Ti5As2S (Pbam, No. 55); DFT (r2SCAN); electrons per atom (filled shells, S 3p): 4.5; band centre from the Fermi level (filled shells, S 3p): -6.31 eV
SnAlInF6 (Cm, No. 8); r²SCAN+rVV10; electron mass within layers: 1.6 m_e; electron density of states mass: 1.3 m_e; effective density of conduction states at 300 K: 3.6e+19 per cm³; distance to the next conduction band: 0.43 eV; hole mass: 4.5 m_e; hole mass within layers: 3.4 m_e